{"compound": "Sr4BiI5", "space_group": "C2/m, no. 12", "system": "Bi-on-I antisite, crystallographic site 2c, frac. coords. [0, 0, 0.5]", "method": "r²SCAN+rVV10 with HSE06 band edges", "E_ZPL (electron capture, initial charge 0) [eV]": 1.38, "lattice relaxation energy for electron capture by the 0 charge state [eV]": 0.42, "mean energy of the phonons coupled to electron capture by a center of charge 0 [meV]": 12, "lower bound to the Huang-Rhys S factor for electron capture at a centre in charge state 0": 35.6, "classical energy barrier to non-radiative electron capture by the defect in charge state 0 [eV]": 0.55, "vertical emission energy for radiative electron capture by the 0 state [eV]": 0.96}
{"compound": "fluorite CeO2", "system": "Zn interstitial", "method": "r²SCAN with HSE06 band edges", "remark": "further charges may be stable", "number of unpaired spins in charge state +2": 0.00, "number of unpaired spins in charge state +1": 1}
{"compound": "1T-HfS2", "system": "Nb dopant on a Hf site", "method": "r²SCAN+rVV10 with HSE06 band edges", "(+/0) level relative to the valence band maximum [eV]": 0.97, "donor ionization energy (+/0) [eV]": 0.89, "acceptor ionization energy (0/-) [eV]": 1.45, "(0/-) level's depth below the conduction band minimum [eV]": 0.41}
{"compound": "SrGaAlTe4", "space_group": "P4/nbm, no. 125", "system": "(110) surface plane, outermost layer a half-occupied layer of Sr, subsurface Te, from the bulk band edges", "method": "HSE06", "IP [eV]": 4.35}
{"compound": "Ag2ZnSiSe4", "space_group": "I-4, no. 82", "system": "self-trapped hole (STH)", "method": "r2SCAN", "remark": "no self-trapped carrier was found", "trapping energy [eV]": 0.00}
{"compound": "Bi(HSeO3)(SeO3)", "space_group": "Cc, no. 9", "system": "S dopant on an O site, 4a site at x = 0.24, y = 0.23, z = 0.13, growth conditions giving the lowest defect formation energy", "method": "r²SCAN+rVV10 with HSE06 band edges", "remark": "further charges may be stable", "charge-state +2 formation energy (E_F at the VB maximum) [eV]": 2.36, "charge-state +1 formation energy (E_F at the VB maximum) [eV]": 2.89, "charge-state 0 formation energy (E_F at the VB maximum) [eV]": 3.75}
{"compound": "BaAl2O(BO3)2", "space_group": "R32, no. 155", "system": "(0001) surface plane, outermost layer a half-occupied layer of Ba, subsurface O3B, from the bulk band edges", "method": "r2SCAN", "IP [eV]": 4.43}
{"compound": "α-Li5AlO4", "system": "Al-on-Li antisite, 8c site (0.1, 0.14, 0.13), most favorable growth conditions for this defect", "method": "r²SCAN with HSE06 band edges", "remark": "further charges may be stable", "charge-state +2 formation energy (E_F at the VB maximum) [eV]": -6.63, "charge-state +1 formation energy (E_F at the VB maximum) [eV]": -1.63, "charge-state 0 formation energy (E_F at the VB maximum) [eV]": 3.97}
{"compound": "CaGa2O4", "space_group": "P21/c, no. 14", "system": "Mg dopant on a Ga site, 4e (0.24, 0.06, 0.37)", "method": "r²SCAN with HSE06 band edges", "E_ZPL (electron capture, initial charge 0) [eV]": 3.76, "lattice relaxation energy for electron capture by the 0 charge state [eV]": 1.00, "mean energy of the phonons coupled to electron capture by a center of charge 0 [meV]": 51, "lower bound to the Huang-Rhys S factor for electron capture at a centre in charge state 0": 19.5, "classical energy barrier to non-radiative electron capture by the defect in charge state 0 [eV]": 1.91, "vertical emission energy for radiative electron capture by the 0 state [eV]": 2.76}
{"compound": "Nb2S3", "space_group": "P21/m", "system": "(20-1) surface, ending in half a plane of Nb over half a plane of S, S and 2 S", "method": "r2SCAN", "E_vac − E_F [eV]": 4.07}
{"compound": "CuSb6O8(SO4)2", "space_group": "P-1, no. 2", "method": "HSE06", "calculated monolayer bandgap E_g [eV]": 2.91}
{"compound": "Au2GeS3", "space_group": "Cmc21, no. 36", "system": "neutral vacancy on the S sublattice, 8b lattice site, (x, y, z) = (0.16, 0.22, 0.26), S-rich chemical potential limit", "method": "r²SCAN+rVV10", "defect formation energy [eV]": 1.32}
{"compound": "2H-WSe2", "system": "N dopant on a Se site, at the chemical potential limit most favorable to the defect", "method": "r²SCAN+rVV10 with HSE06 band edges", "charge-state 0 formation energy (E_F at the VB maximum) [eV]": 1.45, "charge-state -1 formation energy (E_F at the VB maximum) [eV]": 1.74}
{"compound": "bixbyite In2O3", "space_group": "Ia-3, no. 206", "system": "Al dopant on an In site complexed with a C dopant on an O site", "method": "PBE0", "remark": "Al_In–C_O(+6) may not be converged; C_O(+6) may not be converged", "E_bind (Al_In^{0} + C_O^{6+} → (Al_In-C_O)^{6+}, > 0 is attractive) [eV]": 1.27}
{"compound": "Mg6SeS5", "space_group": "C2/m, no. 12", "system": "(131) surface plane, outermost layer Mg6SeS5, subsurface Mg6SeS5, from the bulk band edges", "method": "r2SCAN", "electron affinity (EA) [eV]": 2.22}
{"compound": "Ba4Zr3O10", "space_group": "I4/mmm", "system": "N on O's site, site 4c at 0 0.5 0", "method": "HSE06", "remark": "further charges may be stable", "(3+/2+) level relative to the valence band maximum [eV]": 1.27, "(3+/2+) level's depth below the conduction band minimum [eV]": 3.42, "(2+/0) level relative to the valence band maximum [eV]": 1.66, "(2+/0) level's depth below the conduction band minimum [eV]": 3.03, "acceptor ionization energy (0/-) [eV]": 1.92, "(0/-) level's depth below the conduction band minimum [eV]": 2.77}
{"compound": "HfPdSb", "space_group": "Pnma, no. 62", "system": "Pt at infinite dilution", "method": "r2SCAN", "remark": "it replaces Sb", "heat of solution ΔH_sol at the solubility limit [eV]": 0.13, "volume change [Å³ per solute atom]": -0.3}
{"compound": "CaZn2", "space_group": "Imma, no. 74", "system": "(101) surface plane, outermost layer Ca, subsurface 2 Zn", "method": "r2SCAN", "change in distance of the outermost Ca atoms from the slab midplane on relaxation [Å]": -0.21}
{"compound": "rutile SnO2", "space_group": "P42/mnm", "system": "Zn on Sn's site next to interstitial H", "method": "r2SCAN", "acceptor ionization energy (0/-) [eV]": 0.30}
{"compound": "In2AlN3", "space_group": "Cmc21, no. 36", "system": "C dopant on a N site, site 8b, x/a = 0.15, y/b = 0.18, z/c = 0.6", "method": "r²SCAN with HSE06 band edges", "acceptor ionization energy (0/-) [eV]": 1.24, "(0/-) level's depth below the conduction band minimum [eV]": 0.82}
{"compound": "Sc5TaC4", "space_group": "C2/m, no. 12", "system": "(100) surface plane, outermost layer Sc2C, subsurface ScTaC2", "method": "r2SCAN", "surface energy γ [J/m²]": 1.08}
{"compound": "IrSbP", "space_group": "P21/c, no. 14", "system": "vacancy on the Sb sublattice", "method": "r²SCAN with HSE06 band edges", "(2-/3-) level relative to the valence band maximum [eV]": 1.28, "(2-/3-) level's depth below the conduction band minimum [eV]": 0.18}
{"compound": "C14H18O12S2Zn", "space_group": "P-1, no. 2", "system": "(021) surface plane, outermost layer O, subsurface 3 H, from the bulk band edges", "method": "r²SCAN+rVV10", "electron affinity (EA) [eV]": 3.56}
{"compound": "Ca2RhCu3", "space_group": "R-3m, no. 166", "system": "Si at infinite dilution", "method": "r2SCAN", "remark": "it replaces Cu", "heat of solution ΔH_sol at the solubility limit [eV]": 0.71, "volume change [Å³ per solute atom]": 1.1}
{"compound": "Pb3Ga3Ge2SbO14", "space_group": "P321, no. 150", "system": "Pb diffusing interstitially, ion charge: 2, path: the easiest", "method": "HSE06 on a learned potential's paths", "migration barrier [eV]": 0.38}
{"compound": "tetragonal LaOF", "space_group": "P4/nmm", "system": "F and O on each other's sites, charge: 0", "method": "r2SCAN", "formation energy of a close antisite pair [eV]": 0.46}
{"compound": "FeGaGe", "space_group": "Fddd, no. 70", "system": "neutral vacancy on the Ge sublattice, μ_Ge at the Ge-rich limit", "method": "r2SCAN", "defect formation energy (no ionic relaxation) [eV]": 1.28, "ΔM_tot [Bohr magnetons]": 0.7}
{"compound": "Na5Pr4Si4O16F", "space_group": "I-4, no. 82", "system": "Al dopant on a Si site", "method": "r²SCAN with HSE06 band edges", "E_ZPL (electron capture, initial charge 0) [eV]": 4.92, "lattice relaxation energy for electron capture by the 0 charge state [eV]": 1.13, "mean energy of the phonons coupled to electron capture by a center of charge 0 [meV]": 57, "lower bound to the Huang-Rhys S factor for electron capture at a centre in charge state 0": 19.7, "classical energy barrier to non-radiative electron capture by the defect in charge state 0 [eV]": 3.19, "vertical emission energy for radiative electron capture by the 0 state [eV]": 3.79}
{"compound": "CaSiN2", "space_group": "Pbca, no. 61", "system": "Li dopant on a Ca site, 8c site (0.24, 0.51, 0.57), most favorable growth conditions for this defect", "method": "r²SCAN with HSE06 band edges", "remark": "further charges may be stable", "defect formation energy at mid-gap [eV]": -0.23}
{"compound": "Sr5Rh14B10", "space_group": "Fmmm, no. 69", "system": "(001) surface plane, outermost layer a half-occupied layer of Rh, subsurface Sr", "method": "r2SCAN", "E_vac − E_F [eV]": 3.16}
{"compound": "HoPdBi", "space_group": "F-43m", "system": "Te on Bi's site, in the growth that favours it most", "method": "r²SCAN with HSE06 band edges", "defect formation energy at mid-gap [eV]": 0.66}
{"compound": "Ag3SbS4", "space_group": "I-42m, no. 121", "system": "vacancy on the S sublattice, at the chemical potential limit most favorable to the defect", "method": "r²SCAN with HSE06 band edges", "remark": "further charges may be stable", "defect formation energy at mid-gap [eV]": 0.58}